Simulation summary

Task: estimate the rev-vdW-DF2 result for HCOOH(a) → HCOO(a) + H(a) on the Ru(0001) surface with a preadsorbed oxygen density of 9.8 atoms/nm² (slab area 1.02 × 10⁻¹⁴ cm² per cell) (remark: this method missed its lab check on clean surfaces' barriers; any barrier to entering the layer is left out).
Answer: E_TS − E(gas-phase reactant) -0.21 eV